Computed values

| crystal | symmetry | method | result |
|---|---|---|---|
| MgGeWO6 | #102 | r2SCAN+U | magnetic moment 0.00 μB per atom |
| Au4ZrSc3 | #229 | r²SCAN | density 10.75 g/cm³; energy above competing phases 38 meV/atom; cohesive energy 4.69 eV/atom; states at Fermi level 0.69 per eV per atom |